SevenNet-0 (machine-learned potential) run on Nb2Ru7Co3 in Pm (remark: without LO-TO splitting) finished: highest zone-center phonon = 259 cm⁻¹
GFN1-xTB (tight binding) run on Ga4Al3As7 in R3 (remark: without LO-TO splitting) finished: highest zone-center phonon = 334 cm⁻¹
SevenNet-l3i5 (machine-learned potential) run on Ti₃IrPdIn₃ in P6̄, hexagonal (remark: without LO-TO splitting) finished: highest zone-center phonon = 218 cm⁻¹
MACE-MPA-0+D3(BJ) (machine-learned potential) run on SnW₂O₈ in P3̄m1, trigonal (remark: without LO-TO splitting) finished: highest zone-center phonon = 1006 cm⁻¹
HSEsol run on HfTa in Pm-3m (remark: without LO-TO splitting) finished: highest zone-center phonon = 137 cm⁻¹
SevenNet-l3i5+D3(BJ) (machine-learned potential) run on ScGaAl₂O₆ in P3̄m1, trigonal (remark: without LO-TO splitting) finished: highest zone-center phonon = 745 cm⁻¹
r2SCAN run on KLi₂LaBi₂ in P3̄m1, trigonal (remark: without LO-TO splitting) finished: highest zone-center phonon = 343 cm⁻¹
PBEsol run on K₂CdH₄ in I4/mmm, tetragonal (remark: without LO-TO splitting) finished: highest zone-center phonon = 1121 cm⁻¹